Computed values

1. Ba2Ti6O11N2 (Cm), electrons: HSE06+SOC peak relaxation-time-normalized power factor at 300 K 5.9 ×10¹⁰ W/(m K² s), peak relaxation-time-normalized power factor at 600 K 12 ×10¹⁰ W/(m K² s), peak relaxation-time-normalized power factor at 900 K 19 ×10¹⁰ W/(m K² s)
2. ZrCu2Sr2S5 (C2/m, #12): r2SCAN Cu–S nearest-neighbor distance 2.30 angstrom, Zr–S nearest-neighbor distance 2.58 angstrom, Sr–S nearest-neighbor distance 2.93 angstrom
3. HfZnPN (R-3m), electrons: r²SCAN+SOC (remark: The undoped crystal's own electrons and holes change the coefficient by 10 μV/K or more up to 10¹⁹ per cm³ at 600 K and up to 10²⁰ at 900 K, and the second set's often at heavier doping and lower temperature too. Those values, of which some even have their sign reversed, hang on the gap, and on giving electrons and holes the same relaxation time. r2SCAN usually makes a gap too narrow. HSE06 gives these bands a gap of 0.78 eV) peak relaxation-time-normalized power factor at 300 K 14 ×10¹⁰ W/(m K² s), peak relaxation-time-normalized power factor at 600 K 28 ×10¹⁰ W/(m K² s), peak relaxation-time-normalized power factor at 900 K 40 ×10¹⁰ W/(m K² s)
4. Hg2Cd2ZnSe5 (I-4m2), electrons: r²SCAN+SOC (remark: The undoped crystal's own electrons and holes change the coefficient by 10 μV/K or more up to 10¹⁸ per cm³ at 600 K and up to 10¹⁸ at 900 K, and the second set's often at heavier doping and lower temperature too. Those values hang on the gap, and on giving electrons and holes the same relaxation time. r2SCAN usually makes a gap too narrow. HSE06 gives these bands a gap of 0.68 eV) thermopower S with 1e+18 carriers/cm³ at 600 K -184 μV K⁻¹, thermopower S with 1e+19 carriers/cm³ at 600 K -90 μV K⁻¹
5. MoTeSe (R3m, #160): r²SCAN and r²SCAN+rVV10 optical dielectric constant 14.6, ε_ion 0.83, RI 3.82, optical anisotropy Δn 1.442, reflectance R (hν < Eg) 0.343, electronic contribution to the polarizability 13.5 Å³ per formula unit
6. C4A3 (I-43m, #217): r2SCAN (remark: signs depend on the cell's orientation) r41 Pockels coefficient 0.77 pm/V
7. ZnCaBaAs2 (Cmc2_1, #36): r²SCAN+rVV10 F_vib(50 K) 25 meV per atom, F_vib(100 K) 20 meV per atom, F_vib(200 K) -3 meV per atom, F_vib(298 K) -37 meV per atom, F_vib(600 K) -186 meV per atom, F_vib(1000 K) -443 meV per atom
8. Ca3SiO (Pnma): HSE06+SOC ni at 300 K 3.1e+13 per cm³, ni at 600 K 4.9e+16 per cm³, ni at 900 K 8.1e+17 per cm³
9. cotunnite (PbCl2) (Pnma), holes: r²SCAN+SOC thermopower S with 1e+18 carriers/cm³ at 900 K 844 μV K⁻¹, thermopower S with 1e+19 carriers/cm³ at 900 K 645 μV K⁻¹, thermopower S with 1e+20 carriers/cm³ at 900 K 447 μV K⁻¹, thermopower S with 1e+21 carriers/cm³ at 900 K 253 μV K⁻¹
10. ordered In0.75Ga0.25N (Cm, #8): r2SCAN F_vib(50 K) 65 meV per atom, F_vib(100 K) 63 meV per atom, F_vib(200 K) 52 meV per atom, F_vib(298 K) 34 meV per atom, F_vib(600 K) -57 meV per atom, F_vib(1000 K) -233 meV per atom
11. BiYO3 (Pnma, #62), at 300 K: r2SCAN intragranular κ_lat along the a axis (grain size 100 nm) 3.2 W/(m·K), intragrain lattice thermal conductivity along b for a grain size of 100 nm 3.4 W/(m·K), lattice contribution to the thermal conductivity along c within one grain of size 100 nm 3.2 W/(m·K)
12. K2Zn2Be2Si3O11 (Imma), at 300 K: r2SCAN κ_lat 2.6 W/(m·K), lattice thermal conductivity without isotope scattering 2.6 W/(m·K), lattice thermal conductivity at a grain size of 100 nm 2.0 W/(m·K), thermal diffusivity α (lattice only) 1.1 mm²/s, isochoric heat capacity Cv 2.28 MJ/(m³ K), anharmonic linewidth/frequency (heat-capacity-weighted, %) 2.6